At the one-shot HSE06 on r²SCAN+rVV10 orbitals and geometries level, a free-standing Hf0.5Zr0.5O2 slab (parent phase: non-polar orthorhombic Pbcn, orientation: (110), cation layers: 4) (cations ordered in alternating Hf and Zr planes, 3 H2O added to each face of the 39 Å² surface cell, Miller indices for a 5.0 × 5.7 × 5.2 Å cell) (remark: this method missed its lab check; it may have no barrier to the lower form; some molecules are loosely bound and turn easily; sensitive to the arrangement of H; only metastable; the k-mesh can miss a band edge) shows an ionization energy from the bulk VBM at the surface with the higher vacuum level of 8.19 eV and an ionization energy from the bulk VBM at the surface with the lower vacuum level of 7.64 eV.

At the HSE06 on r²SCAN+rVV10 geometries level, a free-standing (010) film of 6 cation layers cut from polar orthorhombic (Pca21) ZrO2 (polar axis c, with 4 H2O taken up on each face per 27 Å² cell) (remark: this method missed its lab check; some molecules are loosely bound and turn easily; sensitive to the arrangement of H; the k-mesh can miss a band edge) shows a bulk-referenced ionization potential (average of the two surfaces) of 8.68 eV.

At the HSE06 on r²SCAN+rVV10 geometries level, a vacuum-separated HfO2 (001) slab containing 6 cation planes and constructed from the tetragonal structure (space group P42/nmc) (planes indexed in a 3.6 × 3.6 × 5.2 Å lattice, strained by +3% along both in-plane axes, bare surfaces) (remark: this method missed its lab check; it may have no barrier to the lower form; only metastable; the k-mesh can miss a band edge) shows a bulk-referenced ionization potential (average of the two surfaces) of 8.43 eV.